HCOOH* dissociation to CHOH* + O* at the (10$\bar{1}$5) surface of ruthenium / r2SCAN+rVV10//rev-vdW-DF2 (remark: not checked against measurements) / ΔE$_{r}$ (each adsorbed species calculated separately): -0.57 eV
gaseous SiCl2(NH3), name: amminedichlorosilicon / ωB97X-D3(BJ) / zero-point energy: 1.165 eV / minimum harmonic frequency ω$_{min}$: 149 cm^-1 / ω$_{max}$ (harmonic): 3604 cm^-1
(111)-oriented silicon in which every top surface atom carries one H atom, etch step (*Si)3Si• + Cl2(g) → (*Si)3SiCl + Cl(g) (the dangling bond taking Cl from Cl2), computational cell spanning 1.15 nm² in the surface plane / HSE06-D3(BJ)//r2SCAN+rVV10 (remark: not checked against measurements; without the halogen atom's spin-orbit coupling) / energy of adsorption before reaction (negative = favourable): -0.28 eV
InGaZnO$_{4}$ (P2/m, no. 10), Rh atom occupying a Ga lattice site, Ga and Zn ordered in rows, charge +1, spin 1/2, about Cs symmetry, nucleus: Ga with 4 O at 1.88 to 1.91 Å, 3.15 Å from the atom with the most spin / PBEsol on HSE06 geometries (remark: the sign means little, as η is near 1) / ⁶⁹Ga quadrupole coupling constant: 8.56 MHz
SiCl$_{2}$F* → SiCl$_{2}$* + F* on the Mo/Si-terminated (110) surface of tetragonal MoSi$_{2}$ / r2SCAN+rVV10//rev-vdW-DF2 (remark: the same calculation in rev-vdW-DF2 missed its lab check; no saddle was found on the path) / maximum energy along the proposed reaction path, relative to the adsorbed reactant: 0.72 eV
ZrO$_{2}$ (Pca2$_{1}$, no. 29), Ag atom occupying a Zr lattice site / r2SCAN meta-GGA (remark: the spin is unsure) / no. of unpaired electrons for defect charge +1: 0.0 / no. of unpaired electrons for defect charge 0: 1 / no. of unpaired electrons for defect charge -1: 0.0 / no. of unpaired electrons for defect charge -2: 1 / no. of unpaired electrons for defect charge -3: 0.0 / local magnetic moment on the Ag atom in charge state 0, within its PAW sphere: 0.22 μ_B
SiC (P6$_{3}$mc, no. 186), Al substituting for Si at an a-type threading edge dislocation (TED), polytype 4H, 1/3⟨11-20⟩(1$\bar{1}$00) slip system, ξ = [0001], minimum-energy core among those found, linear defect density of 1 per 10.1 Å / HSE06 on r2SCAN geometries (remark: the same calculation in r2SCAN missed its lab check in Si; may not be converged with the cell's size; a better reconstructed core would probably bind less) / binding energy to the dislocation in charge state -1 (positive = attractive): 1.34 eV / binding energy to the dislocation in charge state 0 (positive = attractive): 2.57 eV
gas-phase dissociative electron attachment e⁻ + SH(NMe2) → S(NMe2) + H⁻ / ωB97M-V//ωB97X-D3(BJ) (remark: not checked against measurements) / thermodynamic threshold (T = 0 K): 2.16 eV
pristine RuAl (110) facet, I atom (bonded to Hf, and to 2 Ru of the surface; one of 2 alike) of intact adsorbed HfI4, areal coverage of 1.00 per square nanometer / PBEsol ΔSCF on r2SCAN+rVV10 geometries (remark: not checked against measurements; partly dissociated, with a bond stretched by over 18%) / I 3d5/2 binding energy shift relative to I bonded to Hf in gas-phase HfI$_{4}$ (work function of the adsorbate-free surface added): -1.59 eV
vacant O site in amorphous Ga–Zn oxide (Ga:Zn = 1:1), structure 4, 162 atoms per cell / HSE06 + transition-state theory with r2SCAN prefactors (remark: a learned potential made the glass; not checked against measurements; corrected for the glass's own relaxation) / activation energy for defect diffusion (charge +2, 100–400 °C): 1.78 eV / lg(D$_{0}$ / cm² s⁻¹), charge state +2, Arrhenius fit over 100–400 °C: -1.9
protonolysis channel of the gas-phase RhCl(CO)$_{2}$ + (CH$_{3}$)$_{3}$CNH$_{2}$ reaction leading to Rh((CH$_{3}$)$_{3}$CNH)(CO)$_{2}$ + HCl / r2SCAN-D4//ωB97X-D3(BJ) (remark: the same calculation in ωB97M-V missed its lab check on transition metals' reaction enthalpies) / ΔH of reaction at 298 K: 55.3 kJ mol⁻¹
free-standing Hf$_{0.5}$Zr$_{0.5}$O$_{2}$ slab (parent phase: monoclinic P21/c, orientation: ($\bar{1}$11), cation layers: 6), Hf and Zr in alternate planes, bare, doped with 1 La for Hf and 1 interstitial H per 44 Å² cell, dopants in the outermost cation layer / r2SCAN+rVV10 (remark: this method missed its lab check) / segregation energy relative to the film center (negative if favorable): -2.646 eV per La
Hf(C$_{5}$H$_{5}$)$_{3}$ in solid form, P63/m molecular crystal with 2 formula units in the primitive unit cell / r2SCAN-D4//rev-vdW-DF2 (remark: the same calculation in rev-vdW-DF2 missed its lab check on differences between like compounds) / energy of sublimation in the static-lattice approximation: 108.8 kJ mol⁻¹ / sublimation enthalpy at 298 K from the static energy with a −2RT correction: 103.9 kJ mol⁻¹ / change in D4 dispersion energy on sublimation (static, gas minus crystal): 62.5 kJ mol⁻¹
α-cristobalite SiO$_{2}$(101) slab with single (Q3) silanols at a coverage of 4.9 nm⁻², O atom (bonded to C and Hf; accepting an H bond from O; one of 4 alike) of intact adsorbed Hf(OMe)4, areal coverage of 0.61 per square nanometer / PBEsol ΔSCF on r2SCAN+rVV10 geometries (remark: its lab check passed, but had no case like this) / binding energy E$_{b}$ of the oxygen 1s level with respect to the vacuum level of the surface without adsorbates (calibrated to one measured line): 536.74 eV / O 1s chemical shift referenced to the substrate's own O 1s line: -1.20 eV
H2O adsorbed on fluorinated bixbyite In2O3(111), with 3.4 bridging F per nm², coverage 0.56 per nm², intact / rev-vdW-DF2//r2SCAN+rVV10 (remark: not checked against measurements) / adsorption energy (negative if bound): -1.05 eV
a-In–Ga–Zn–O with cation ratio In:Ga:Zn = 1:2:1, Zn atom (bonded to 4 O and 1 H; to 4 O without the defect; 1.74 Å from the defect) at interstitial H (charge -1; as H on metal; nearest metals Ga at 1.7 Å, Zn at 1.7 Å, Ga at 2.5 Å, Zn at 2.7 Å and Ga at 3.0 Å) / HSE06 on r2SCAN geometries (remark: such values missed their lab check; a learned potential made the glass; usually not the lowest form at this charge; includes a lasting rearrangement of the glass; the sign means little, as η is near 1) / ⁶⁷Zn quadrupolar coupling constant C_Q: 11.3 MHz
the gas-phase dissociative electron attachment e⁻ + MoCl3(NEtMe) → MoCl2(NEtMe) + Cl⁻ / PBE0-D3(BJ)//ωB97X-D3(BJ) (remark: not checked against measurements) / thermodynamic threshold (T = 0 K): -0.08 eV
Co(0001) (clean surface), reaction Ru(tmm)(CO)3 → Ru(tmm)(CO)2* + CO* (Ru(tmm)(CO)3 = tricarbonyl(trimethylenemethane)ruthenium) at a full inhibitor layer of aniline (bound by aniline → C6H6N* + ½ H2; 2.0 per nm²), cell footprint 1.47 nm² / r2SCAN+rVV10 (remark: the inhibitors move aside, over an unknown barrier) / Ru–C distance between the reacting atoms in the transition state: 2.88 Å / Ru–Co distance between the reacting atoms in the transition state: 2.54 Å / C–Co distance between the reacting atoms in the transition state: 2.94 Å
β-Si$_{3}$N$_{4}$(0001) terminated with 6.0 NH$_{2}$ and 6.0 NH groups per nm², reaction N-H* + Si2H6 → N-SiH3* + SiH4 (first ligand exchange), cell cross-section 1.50 nm² parallel to the surface / transition-state theory on HSE06-D3(BJ)//r2SCAN+rVV10 (remark: r2SCAN+rVV10 missed its lab check on barriers) / base-10 logarithm of the rate constant (s⁻¹) at 300 °C, with the adsorbed state as the initial state: 2.3 / base-10 logarithm of the rate constant (s⁻¹) at 400 °C, with the adsorbed state as the initial state: 3.8
SnO2 (P42/mnm) with Nb on 4.17% of the Sn sites (1.1×10²¹ cm⁻³), periodic array of neutral dopants, at the undoped r2SCAN lattice / r2SCAN meta-GGA (remark: not checked against measurements) / mean lattice strain Δa/a on cell relaxation: 0.043 % / relative change in lattice parameter c on relaxing the cell: 0.169 % / linear strain transverse to c on releasing the cell constraint: -0.020 % / ratio of linear lattice strain to dopant concentration, ε/N: 0.37 Å^3 / computed lattice-strain component of ΔE$_{g}$ upon doping: -0.020 eV
W (Im$\bar{3}$m, no. 229), shear plane (112), shear direction [$\bar{1}$$\bar{1}$1], remaining stresses zero / r2SCAN meta-GGA / interatomic distance of the W-W neighbours stretched most by the load at 17.5% strain in shear: 3.460 Å / interatomic distance of the W-W neighbours stretched most by the load at 19.2% strain in shear: 3.492 Å / interatomic distance of the W-W neighbours stretched most by the load at 21% strain in shear: 3.525 Å
bare Mo(110) slab, surface Mo atom (bonded to H and 10 Mo; level with the adsorbate-free surface's top heavy atom) beside reacted SiH2 (split into SiH (on Mo) and H (on Mo)), areal coverage of 0.89 per square nanometer / RPBE ΔSCF on r2SCAN+rVV10 geometries (remark: its lab check passed, but had no case like this; other products may be lower) / Fermi-referenced Mo 3d5/2 XPS binding energy calibrated to a single measured peak: 227.70 eV / Mo 3d5/2 chemical shift referenced to the substrate's own Mo 3d5/2 line: -0.19 eV
rhombohedral InSe, interstitial Ta atom / HSE06 hybrid DFT (remark: a lower state may be missing; spin-orbit coupling matters here, and is left out; less sure for a partly filled d or f shell; this method missed its lab check) / (1−/2+) level relative to the valence band maximum: 1.00 eV / (1−/2+) level's depth below the conduction band minimum: 0.15 eV
HexSH adsorbed on amorphous HfO2 with 6.7 OH per nm², non-dissociative adsorption, θ = 0.84 nm⁻² / HSE06-D3//r2SCAN+rVV10 (remark: not checked against measurements; one small patch, and a learned potential made the glass) / adsorption energy (negative if bound): -1.46 eV